SnCdHg2S4 (tin cadmium mercury sulfide) (I-4); LDA; V/N 26.5 Å³ per atom
intermetallic Ba2Rh (P-3m1); PET-OMAD-S (machine-learned potential); V/N 41.6 Å³ per atom